Calculated properties

Crystal, System, Method, Remark, Result
Al–ligand bond cleavage in adsorbed Al(CH3CH(CH2)CH3)3Cl yielding surface-bound Al(CH3CH(CH2)CH3)2Cl and CH3CH(CH2)CH3 fragments on Al-terminated Ni2Al3(10-11), -, harmonic transition-state theory on rev-vdW-DF2, this method missed its lab check on barriers; an earlier saddle may be higher, "log10 of the forward rate constant in s⁻¹ at 200 °C 8.3; log10 of the forward rate constant in s⁻¹ at 300 °C 9.2; log10 of the forward rate constant in s⁻¹ at 400 °C 9.8; log10 of the reverse rate constant in s⁻¹ at 300 °C, per site at unit coverages 0.5"
the reaction Rh(CH2CHCH2)(CO)2* → Rh(CO)2* + CH2CHCH2* on Si-terminated MnP-type RhSi(011) (axes b < a < c) precovered with 3.8 CH2CHCH2 per nm², 1.58 nm² cell, harmonic transition-state theory on RPBE//rev-vdW-DF2, "the layer has a lower arrangement that the search missed; the saddle has no imaginary mode on a rigid slab; the surface itself rearranges; may be too fast, as any rise to the separated fragments isn't counted; the reactant is unbound in this method, so this means little", log10 of the forward rate constant in s⁻¹ at 200 °C 13.0; log10 of the forward rate constant in s⁻¹ at 300 °C 13.1; log10 of the forward rate constant in s⁻¹ at 400 °C 13.1
reaction Hf(NH3)CpCl* → HfCpCl* + NH3* on Hf/N-terminated HfN(100), -, harmonic transition-state theory on r²SCAN+rVV10//rev-vdW-DF2, the same calculation in rev-vdW-DF2 missed its lab check on barriers, "log10 of the forward rate constant in s⁻¹ at 200 °C 11.2; log10 of the forward rate constant in s⁻¹ at 300 °C 11.5; log10 of the forward rate constant in s⁻¹ at 400 °C 11.7; log10 of the reverse rate constant in s⁻¹ at 300 °C, per site at unit coverages 4.3"
reaction HfCp2Cl2* + SiI3* → HfCp2Cl* + SiClI3* on Si-terminated HfSi(210) (axes b < c < a), -, harmonic transition-state theory on RPBE//rev-vdW-DF2, "an adsorbate has partly split; only an estimate, as no saddle converged", "log10(kf/s⁻¹) at 200 °C, per site at unit coverages -5.3; log10(kf/s⁻¹) at 300 °C, per site at unit coverages -2.1; log10(kf/s⁻¹) at 400 °C, per site at unit coverages 0.1"